1. NaLa2TaO6 (P21/c): r2SCAN one-dimensional rms displacement of Na atoms at 0 K 0.058 Å, one-dimensional rms displacement of La atoms at 0 K 0.035 Å, one-dimensional rms displacement of Ta atoms at 0 K 0.028 Å, one-dimensional rms displacement of O atoms at 0 K 0.059 Å
2. TmCoO3 (Pnma): r2SCAN+U one-dimensional rms displacement of Tm atoms at 0 K 0.029 Å, one-dimensional rms displacement of Co atoms at 0 K 0.032 Å, one-dimensional rms displacement of O atoms at 0 K 0.050 Å
3. tin(IV) fluoride (I4/mmm): r2SCAN+rVV10 one-dimensional rms displacement of Sn atoms at 0 K 0.033 Å, one-dimensional rms displacement of F atoms at 0 K 0.066 Å
4. strontium indium sulfide (Cccm): r2SCAN+rVV10 one-dimensional rms displacement of Sr atoms at 0 K 0.047 Å, one-dimensional rms displacement of In atoms at 0 K 0.042 Å, one-dimensional rms displacement of S atoms at 0 K 0.054 Å
5. La2CoGaO6 (R-3): r2SCAN+U one-dimensional rms displacement of La atoms at 0 K 0.033 Å, one-dimensional rms displacement of Co atoms at 0 K 0.032 Å, one-dimensional rms displacement of Ga atoms at 0 K 0.034 Å, one-dimensional rms displacement of O atoms at 0 K 0.057 Å
6. LiLa2HO3 (Immm): r2SCAN one-dimensional rms displacement of Li atoms at 0 K 0.087 Å, one-dimensional rms displacement of La atoms at 0 K 0.033 Å, one-dimensional rms displacement of O atoms at 0 K 0.062 Å, one-dimensional rms displacement of H atoms at 0 K 0.135 Å
7. BaAg2Ge2 (I4/mmm): r2SCAN one-dimensional rms displacement of Ba atoms at 0 K 0.038 Å, one-dimensional rms displacement of Ag atoms at 0 K 0.047 Å, one-dimensional rms displacement of Ge atoms at 0 K 0.045 Å
8. U(PO4)Cl (Cmcm): r2SCAN+U one-dimensional rms displacement of U atoms at 0 K 0.028 Å, one-dimensional rms displacement of P atoms at 0 K 0.039 Å, one-dimensional rms displacement of O atoms at 0 K 0.061 Å, one-dimensional rms displacement of Cl atoms at 0 K 0.061 Å
9. KTbGeS4 (P21): r2SCAN+rVV10 one-dimensional rms displacement of K atoms at 0 K 0.069 Å, one-dimensional rms displacement of Tb atoms at 0 K 0.037 Å, one-dimensional rms displacement of Ge atoms at 0 K 0.042 Å, one-dimensional rms displacement of S atoms at 0 K 0.055 Å
10. ordered BaSe0.25S0.75 (P2/m): r2SCAN+rVV10 one-dimensional rms displacement of Ba atoms at 0 K 0.039 Å, one-dimensional rms displacement of Se atoms at 0 K 0.046 Å, one-dimensional rms displacement of S atoms at 0 K 0.057 Å
11. BaCu2V2O8 (I-42d): r2SCAN one-dimensional rms displacement of Ba atoms at 0 K 0.039 Å, one-dimensional rms displacement of Cu atoms at 0 K 0.042 Å, one-dimensional rms displacement of V atoms at 0 K 0.039 Å, one-dimensional rms displacement of O atoms at 0 K 0.060 Å
12. CaLu2O4 (Cmcm): r2SCAN one-dimensional rms displacement of Ca atoms at 0 K 0.049 Å, one-dimensional rms displacement of Lu atoms at 0 K 0.029 Å, one-dimensional rms displacement of O atoms at 0 K 0.055 Å
13. NASICON-type TlZr2(PO4)3: r2SCAN one-dimensional rms displacement of Tl atoms at 0 K 0.052 Å, one-dimensional rms displacement of Zr atoms at 0 K 0.033 Å, one-dimensional rms displacement of P atoms at 0 K 0.040 Å, one-dimensional rms displacement of O atoms at 0 K 0.064 Å
14. CrB-type ScSi (Cmcm): r2SCAN one-dimensional rms displacement of Sc atoms at 0 K 0.044 Å, one-dimensional rms displacement of Si atoms at 0 K 0.048 Å
15. FeB-type zirconium monogermanide: r2SCAN one-dimensional rms displacement of Zr atoms at 0 K 0.035 Å, one-dimensional rms displacement of Ge atoms at 0 K 0.038 Å
16. MgCoGaO4 (P4122): r2SCAN+U one-dimensional rms displacement of Mg atoms at 0 K 0.046 Å, one-dimensional rms displacement of Co atoms at 0 K 0.032 Å, one-dimensional rms displacement of Ga atoms at 0 K 0.034 Å, one-dimensional rms displacement of O atoms at 0 K 0.049 Å
17. Ag3Mg2PtO6 (C2/m): r2SCAN one-dimensional rms displacement of Ag atoms at 0 K 0.040 Å, one-dimensional rms displacement of Mg atoms at 0 K 0.049 Å, one-dimensional rms displacement of Pt atoms at 0 K 0.026 Å, one-dimensional rms displacement of O atoms at 0 K 0.052 Å
18. AuInO2 (R-3m): r2SCAN one-dimensional rms displacement of Au atoms at 0 K 0.035 Å, one-dimensional rms displacement of In atoms at 0 K 0.034 Å, one-dimensional rms displacement of O atoms at 0 K 0.053 Å
19. Sr4Zr4O11 (P1): r2SCAN one-dimensional rms displacement of Sr atoms at 0 K 0.043 Å, one-dimensional rms displacement of Zr atoms at 0 K 0.033 Å, one-dimensional rms displacement of O atoms at 0 K 0.062 Å
20. rhombohedral nickel subsulfide: r2SCAN one-dimensional rms displacement of Ni atoms at 0 K 0.041 Å, one-dimensional rms displacement of S atoms at 0 K 0.045 Å
21. CaNiSi2O6 (C2/c): r2SCAN+U one-dimensional rms displacement of Ca atoms at 0 K 0.048 Å, one-dimensional rms displacement of Ni atoms at 0 K 0.039 Å, one-dimensional rms displacement of Si atoms at 0 K 0.040 Å, one-dimensional rms displacement of O atoms at 0 K 0.054 Å
22. CsCl-type VRu: r2SCAN one-dimensional rms displacement of V atoms at 0 K 0.044 Å, one-dimensional rms displacement of Ru atoms at 0 K 0.037 Å
23. Zr3Ni4Bi2Sb2 (I-42m): r2SCAN one-dimensional rms displacement of Zr atoms at 0 K 0.034 Å, one-dimensional rms displacement of Ni atoms at 0 K 0.041 Å, one-dimensional rms displacement of Bi atoms at 0 K 0.031 Å, one-dimensional rms displacement of Sb atoms at 0 K 0.033 Å
24. Ba2Mn2As2O (C2/m): r2SCAN one-dimensional rms displacement of Ba atoms at 0 K 0.040 Å, one-dimensional rms displacement of Mn atoms at 0 K 0.045 Å, one-dimensional rms displacement of As atoms at 0 K 0.043 Å, one-dimensional rms displacement of O atoms at 0 K 0.067 Å
25. K2Pd3Se4 (Fddd): r2SCAN+rVV10 one-dimensional rms displacement of K atoms at 0 K 0.071 Å, one-dimensional rms displacement of Pd atoms at 0 K 0.042 Å, one-dimensional rms displacement of Se atoms at 0 K 0.046 Å
26. Ba3NdRu2O9 (P63/m): r2SCAN one-dimensional rms displacement of Ba atoms at 0 K 0.040 Å, one-dimensional rms displacement of Nd atoms at 0 K 0.030 Å, one-dimensional rms displacement of Ru atoms at 0 K 0.031 Å, one-dimensional rms displacement of O atoms at 0 K 0.064 Å
27. PbTe2 (Pa-3): r2SCAN+rVV10 one-dimensional rms displacement of Pb atoms at 0 K 0.046 Å, one-dimensional rms displacement of Te atoms at 0 K 0.050 Å
28. LiErS2 (R-3m): r2SCAN one-dimensional rms displacement of Li atoms at 0 K 0.115 Å, one-dimensional rms displacement of Er atoms at 0 K 0.034 Å, one-dimensional rms displacement of S atoms at 0 K 0.050 Å
29. niobium indium carbide MAX phase (P63/mmc): r2SCAN one-dimensional rms displacement of Nb atoms at 0 K 0.032 Å, one-dimensional rms displacement of In atoms at 0 K 0.037 Å, one-dimensional rms displacement of C atoms at 0 K 0.052 Å
30. Cu4CdZnSn2S8 (P-42m): r2SCAN one-dimensional rms displacement of Cu atoms at 0 K 0.054 Å, one-dimensional rms displacement of Cd atoms at 0 K 0.045 Å, one-dimensional rms displacement of Zn atoms at 0 K 0.049 Å, one-dimensional rms displacement of Sn atoms at 0 K 0.038 Å, one-dimensional rms displacement of S atoms at 0 K 0.051 Å
31. MnGe2F6 (P21/c): r2SCAN+U one-dimensional rms displacement of Mn atoms at 0 K 0.051 Å, one-dimensional rms displacement of Ge atoms at 0 K 0.053 Å, one-dimensional rms displacement of F atoms at 0 K 0.076 Å
32. Sr2ZnSbN (P21/m): r2SCAN+rVV10 one-dimensional rms displacement of Sr atoms at 0 K 0.043 Å, one-dimensional rms displacement of Zn atoms at 0 K 0.045 Å, one-dimensional rms displacement of Sb atoms at 0 K 0.039 Å, one-dimensional rms displacement of N atoms at 0 K 0.065 Å